Simulation summary

crystal; system; functional; remark; result
gas-phase dissociative ionization e⁻ + dioxane → C4H7O2⁺ (SMILES [CH]1COCCO1) + H + 2 e⁻; parent molecule: 1,4-dioxane; r2SCAN-D4//ωB97X-D3(BJ); -; thermodynamic threshold energy at 0 K 10.37 eV
hydroxylated monoclinic HfO2(-111) surface (2.3 terminal OH/nm², 2.3 bridging OH/nm²); "N atom (bonded to N and C; accepting an H bond from O) of intact adsorbed benzotriazole, coverage 0.76 × 10¹⁴ cm⁻²"; PBEsol ΔSCF on r2SCAN+rVV10 geometries; not checked against measurements; core-level N 1s binding-energy shift (relative to N bonded to N and C in gaseous benzotriazole) -0.32 eV
clean (0001) surface of ruthenium; "reaction Ru(tmm)(CO)3 → Ru(tmm)(CO)2* + CO* (Ru(tmm)(CO)3 = tricarbonyl(trimethylenemethane)ruthenium) at a full inhibitor layer of pentanenitrile (bound by BuCN → C5H8N* + ½ H2; 2.5 per nm²), less one molecule per cell,, surface cell area 1.57 nm², p = 10 Pa"; transition-state theory on optB88-vdW//r2SCAN+rVV10; "not checked against measurements; a higher saddle may lie on the way; an unconfirmed saddle; the inhibitors move aside, over an unknown barrier; with estimated vibrations"; log10 of the first-order rate constant for reaction of the adsorbed species, in s⁻¹, at 250 °C 10.1
pristine tungsten (100) surface; one impact of a neutral 15 eV He atom, incident at 90° to the surface plane, undeflected path 0.53 and 1.73 Å from W atoms at the top and 1.5 Å below it, respectively, target temperature 0 K, depth increasing inward from the highest host atom; r2SCAN molecular dynamics; one trajectory, not a mean; "total kinetic energy of the slab atoms after 0.5 fs 0.00 eV; total kinetic energy of the slab atoms after 2.9 fs 0.00 eV; total kinetic energy of the slab atoms after 5.3 fs 0.00 eV; total kinetic energy of the slab atoms after 7.8 fs 0.00 eV; total kinetic energy of the slab atoms after 10.5 fs 0.15 eV; total kinetic energy of the slab atoms after 11.5 fs 0.40 eV"